Q: What does DFT (PBE) give for a substitutional Ga dopant in Ge (space group R-3m, rhombohedral) (doped with 6.25% gallium and biaxially strained by +1.6% in the (111) plane)?
A: The unit cell dimension a is 4.141 Å, the unit-cell edge length c is 9.937 Å, the avg. dopant–NN distance (4 neighbors) is 2.492 Å and the volume change per atom is 0.088 %.

Task: estimate the DFT (PBE) result for a C-for-N substitution in epsilon-NTa (space group P-62m, hexagonal) (site fraction 1/18) (remark: doubtful: it includes the strain energy of another functional's geometry).
Answer: ΔE$_{sub}$ 1.4 eV